With r²SCAN, we obtain for Ca8RhAg2 (110) (space group C2/m) (thickness t = 10.0 Å) a surface energy of 0.5 J/m². Calculations on Nb5W2 (100) (space group I4/mmm) (thickness t = 4.8 Å) with HISS (remark: doubtful: it includes the strain energy of another functional's geometry) yield a surface energy of 3.1 J/m². Calculations on BaPd2Al (100) (space group Pmmn) (thickness t = 6.5 Å) with MS-PBEl (remark: doubtful: it includes the strain energy of another functional's geometry) yield a surface energy of 0.9 J/m². With r2SCAN-L, we obtain for Pd3Zn2Al2 (0001) (space group R-3m) (thickness t = 20.4 Å) (remark: doubtful: it includes the strain energy of another functional's geometry) a surface energy of 1.1 J/m². Calculations on ordered In0.4Al0.6P0.8Sb0.2 (11-20) (space group R3m) (thickness t = 8.2 Å) with LAK (remark: doubtful: it includes the strain energy of another functional's geometry) yield a surface energy of 0.7 J/m². With r²SCAN, we obtain for Ni2AlP (010) (space group P21/c) (thickness t = 5.4 Å) a surface energy of 1.4 J/m². Calculations on Ba2Pt2Al (11-20) (space group R-3m) (thickness t = 8.7 Å) with r2SCAN+D3(BJ) yield a surface energy of 0.8 J/m². With LDA, we obtain for strontium fluorotitanate (11-20) (space group R-3m) (thickness t = 14.3 Å) (remark: doubtful: it includes the strain energy of another functional's geometry) a surface energy of 0.3 J/m². Calculations on MoCoP (100) (space group Pnma) (thickness t = 11.5 Å) with HSE06 (remark: doubtful: it includes the strain energy of another functional's geometry) yield a surface energy of 3.4 J/m². Calculations on the (11-20) surface of CoNiCu2 (space group R-3m) (6.2 Å film) with r²SCAN (remark: doubtful: it includes the strain energy of another functional's geometry) yield a surface energy of 2.2 J/m². With r²SCAN, we obtain for Nb3Ni5Sb5 (100) (space group C2) (thickness t = 9.2 Å) a surface energy of 1.7 J/m². With GGA-PBEsol, we obtain for the (101) surface of Ti2Rh4Ni2B (space group I4/mmm) (8.8 Å film) a surface energy of 2.5 J/m². With GGA-PBEsol, we obtain for CoNi (10-11) (space group R-3m) (thickness t = 8.5 Å) a surface energy of 2.7 J/m². With r2SCAN+SOC, we obtain for CsAc2F7 (100) (space group Cmmm) (thickness t = 3.9 Å) (remark: doubtful: it includes the strain energy of another functional's geometry) a surface energy of 0.4 J/m². With HSE06, we obtain for ZrAuAl2 (010) (space group Cmcm) (thickness t = 15.3 Å) (remark: doubtful: it includes the strain energy of another functional's geometry) a surface energy of 1.7 J/m². With SevenNet-0 (machine-learned potential), we obtain for ordered Cd0.25Hg0.5Zn0.25S (100) (space group I-42m) (thickness t = 14.3 Å) a surface energy of 0.6 J/m².